Compound  Case  Method  Remark  Vertical level position in the gap measured from EV, charge change +2 to +1 [eV]  Vertical CTL (+2 → +1) depth from the CBM [eV]  Vertical level position in the gap measured from EV, charge change +1 to 0 [eV]  Vertical CTL (+1 → 0) depth from the CBM [eV]  Vertical level position in the gap measured from EV, charge change 0 to +1 [eV]  Vertical CTL (0 → +1) depth from the CBM [eV]
a-Si₄₂.₈₆N₅₇.₁₄  Os-on-Si substitution (Os_Si), mean over sites  DFT-HSE06  this method missed its lab check in oxides; a learned potential made the glass  0.61  3.62  1.66  2.55  0.28  3.93